[DFT-r2SCAN] Ba4Sr4Y4Al3SiO17N2F in Cm: bulk modulus = 114 GPa
[r²SCAN+rVV10] manganese tin oxide MnSn3O8 in Pmmm, no. 47, (1 2 2)-oriented surface: surface energy = 1.8 J/m2
[r²SCAN+rVV10] tungsten sulfoselenide in P-3m1, no. 164: formation energy = -0.8 eV/atom
[r²SCAN+rVV10] B2 osmium monosilicide: density = 14.41 g/cm³, cohesive energy = 7.06 eV/atom, states at Fermi level = 0.129 per eV per atom [measured: density = 13.98 g/cm³ (CsCl type)]